According to BEEF-vdW, InZn2SrGe (I4mm, #107) has a volume of 23.5 Å³ per atom. According to HSE06+BSE, CH6N3O4Re (P-1) (at 6 GPa) has a binding energy of the lowest direct exciton of 1.329 eV, an energy of the lowest bright exciton of 3.415 eV, a reflectance at 589 nm of 10.18 % and a refractive index at 589 nm of 1.937. At the BLYP+D3 level, KAg2PCl6 (R3) (remark: doubtful: it includes the strain energy of another functional's geometry) shows a formation energy of -1.08 eV per atom. At the PBEsol level, IrNi3Cu3Al (R3m) shows a density of states within about 0.2 eV of the Fermi level of 0.808 states/eV per atom.